First-principles data

SrY3In2 (Pmc21) by r²SCAN => yttrium 4d occupation number per atom 2.0, occupied Y 4d band centre relative to EF -1.42 eV, indium 5s occupation number per atom 1.3, occupied In 5s band centre relative to EF -5.61 eV, indium 5p occupation number per atom 2.8, occupied In 5p band centre relative to EF -1.54 eV
Ni2PdP (Cmcm) by r²SCAN => nickel 3d occupation number per atom 8.9, occupied Ni 3d band centre relative to EF -2.13 eV, palladium 4d occupation number per atom 9.2, occupied Pd 4d band centre relative to EF -3.42 eV, phosphorus 3p occupation number per atom 3.7, occupied P 3p band centre relative to EF -5.95 eV
KPb2P5O15 (Pc) by r²SCAN => phosphorus 3p occupation number per atom 1.1, occupied P 3p band centre relative to the VBM -5.92 eV, oxygen 2p occupation number per atom 5.0, occupied O 2p band centre relative to the VBM -3.14 eV
Pt4Zn3In (I4/mmm) by r²SCAN => platinum 5d occupation number per atom 9.2, occupied Pt 5d band centre relative to EF -3.58 eV, zinc 3d occupation number per atom 10, occupied Zn 3d band centre relative to EF -7.64 eV, indium 5s occupation number per atom 1.2, occupied In 5s band centre relative to EF -7.12 eV
ordered Hf0.5Zr1.5Ir (Pmc21) by r²SCAN => hafnium 5d occupation number per atom 2.9, occupied Hf 5d band centre relative to EF -2.35 eV, zirconium 4d occupation number per atom 3.0, occupied Zr 4d band centre relative to EF -2.37 eV, iridium 5d occupation number per atom 7.9, occupied Ir 5d band centre relative to EF -3.36 eV
SrYGa3 (Cmcm) by r²SCAN => yttrium 4d occupation number per atom 1.8, occupied Y 4d band centre relative to EF -1.54 eV, gallium 4s occupation number per atom 1.1, occupied Ga 4s band centre relative to EF -6.36 eV, gallium 4p occupation number per atom 2.6, occupied Ga 4p band centre relative to EF -1.95 eV
SrMgCu (P-62m) by r²SCAN => copper 3d occupation number per atom 9.9, occupied Cu 3d band centre relative to EF -2.88 eV
TaTeBr9 (P21/m) by r2SCAN+rVV10 => tantalum 5d occupation number per atom 3.4, tellurium 5s occupation number per atom 1.9, occupied Te 5s band centre relative to the VBM -10.94 eV, tellurium 5p occupation number per atom 2.9, bromine 4p occupation number per atom 5.2, occupied Br 4p band centre relative to the VBM -1.70 eV